With LAK on r2SCAN geometries, we obtain for an O atom (neighbours Ga at 1.81 Å (which has 3 O), Zn at 1.98 Å (4 O), In at 2.12 Å (5 O); 2.85 Å from the defect) at an O vacancy (charge +1; the missing O was bonded to 1 In, 1 Ga and 2 Zn; nearest metals Ga at 1.9 Å, In at 2.2 Å, Zn at 2.4 Å, Zn at 2.6 Å and Ga at 3.4 Å) in amorphous phase of InGaZnO4 (270 K/ps quench) (remark: a learned potential made the glass; this form is never the stable one in HSE06) a s contribution to the local spin moment in the PAW sphere of 0.005 electrons and a n_p↑ − n_p↓ within the atomic PAW sphere of 0.058 electrons.